DFT results

scalar-relativistic CCSD(T) gives the chromium–palladium neutral-atom pair in isolation (lowest electronic state found, relative to the separate atoms) (remark: not checked against measurements; less sure, as one determinant describes the pair poorly) a V(r = 1.5 Å) of 10.04 eV, a V(r = 1.6 Å) of 5.458 eV and a V(r = 1.8 Å) of 0.807 eV.
scalar-relativistic Hartree-Fock gives the tin–iridium neutral-atom pair in isolation (lowest electronic state found, relative to the separate atoms) (remark: not checked against measurements; lacks spin-orbit coupling, which matters here) a V(r = 1.1 Å) of 199.4 eV, a V(r = 1.2 Å) of 130.5 eV, a V(r = 1.3 Å) of 86.14 eV, a V(r = 1.4 Å) of 56.50 eV, a V(r = 1.5 Å) of 36.85 eV and a V(r = 1.6 Å) of 23.84 eV.
scalar-relativistic PBE0 gives the fluorine–titanium neutral-atom pair in isolation (lowest electronic state found, relative to the separate atoms) (remark: not checked against measurements) a V(r = 0.9 Å) of 45.88 eV, a V(r = 1 Å) of 26.97 eV, a V(r = 1.1 Å) of 14.46 eV, a V(r = 1.2 Å) of 6.138 eV, a V(r = 1.3 Å) of 0.800 eV and a V(r = 1.4 Å) of -2.438 eV.
scalar-relativistic LDA gives the hydrogen–magnesium neutral-atom pair in isolation (lowest electronic state found, relative to the separate atoms) (remark: not checked against measurements) a V(r = 0.6 Å) of 28.49 eV, a V(r = 0.7 Å) of 19.08 eV, a V(r = 0.8 Å) of 12.53 eV, a V(r = 0.9 Å) of 7.886 eV, a V(r = 1 Å) of 4.614 eV and a V(r = 1.1 Å) of 2.347 eV.